First-principles data

[ωB97X-D3(BJ)] transition state of the gas-phase silylation MoO2(acac)2 + SiH2Cl2 → MoO2(SiHCl2)(acac) + Hacac, singlet path; Hacac: acetylacetone (enol), acac: acetylacetonate: incipient H–O bond distance = 1.02 angstrom, H–O Mayer bond order (forming bond) = 0.78
[ωB97X-D3(BJ)] transition state of the gas-phase protolysis Rh(hfac)(CO)2 + HI → RhI(CO)2 + Hhfac, singlet path; Hhfac: hexafluoroacetylacetone (enol), hfac: hexafluoroacetylacetonate: incipient H–O bond distance = 1.87 angstrom, H–O Mayer bond order (forming bond) = 0.04
[ωB97X-D3(BJ)] product complex of the gas-phase protolysis Al(CH3CH(CH3)O)(CH3)2 + CH3OH → Al(CH3O)(CH3)2 + CH3CH(CH3)OH, multiplicity: singlet: distance between the H and O atoms that become bonded in the reaction = 0.97 angstrom, Mayer bond order of the H–O bond formed in the reaction = 0.90